Nb$_3$Se$_4$ (space group P6$_3$/m), geometry optimized at the r²SCAN level | r2SCAN + SOC | average Fermi velocity: 2.71 ×10⁵ m/s
LiIr (space group P-6m2), r2SCAN structure | PBEsol | average Fermi velocity: 8.06 ×10⁵ m/s
PdSb2 (space group Pa-3), r2SCAN structure | r2SCAN | average Fermi velocity: 5.32 ×10⁵ m/s
L12 NbIr$_3$, geometry optimized at the r²SCAN level | LAK | average Fermi velocity: 8.07 ×10⁵ m/s
TaCoB$_2$ (space group Pnma), crystal structure from r2SCAN, cell edges b, a, c in order of increasing length | HSE06 | average Fermi velocity: 3.04 ×10⁵ m/s
YNiAl$_2$ (space group Cmcm), relaxed using the r2SCAN functional, a the shortest axis and b the longest | HSE06 | average Fermi velocity: 6.63 ×10⁵ m/s
Ti$_2$InN (space group P6$_3$/mmc), geometry optimized at the r²SCAN level | LAK | average Fermi velocity: 4.04 ×10⁵ m/s
CsCl-type ScZn, geometry optimized at the r²SCAN level | HSE06 | average Fermi velocity: 6.33 ×10⁵ m/s
Sc3Cu4Si4 (space group Immm), r2SCAN structure, axes a < b < c | LAK | average Fermi velocity: 5.86 ×10⁵ m/s
TaNiB (space group Cmcm), crystal structure from r2SCAN, cell edges c, a, b in order of increasing length | HSE06 | average Fermi velocity: 5.28 ×10⁵ m/s
pentatungsten trisilicide (space group I4/mcm), geometry optimized at the r²SCAN level | PBEsol | average Fermi velocity: 4.03 ×10⁵ m/s
LaTe3 (space group Cmcm), r2SCAN structure, axes a < c < b | r2SCAN (remark: without dispersion, so weakly bound layers or chains may lie too far apart) | average Fermi velocity: 14.8 ×10⁵ m/s